First-principles data

O interstitial near the amorphous HfO2/amorphous InGaZn4O7 interface, 0.5 Å into the amorphous InGaZn4O7 from interface 1, bonded to 1 Ga + 1 In + 2 Zn at charge 0, bonded to 1 Ga + 1 In + 2 Zn at charge -2; HISS (remark: one site in one model; shallow levels aren't counted; includes a wider rearrangement of the stack; the defect moves or rebonds away from this site); energetically favored charge state with the Fermi level at the top of the valence band of amorphous InGaZn4O7 0.00 e; charge state of lowest formation energy at the conduction band minimum of amorphous InGaZn4O7 -2 e